First-principles data

With DFT-PBE, we obtain for a (110)-oriented surface of Nb3Mo4 intermetallic in C2/m, No. 12 (4.4 Å film) a work function φ of 4.08 eV.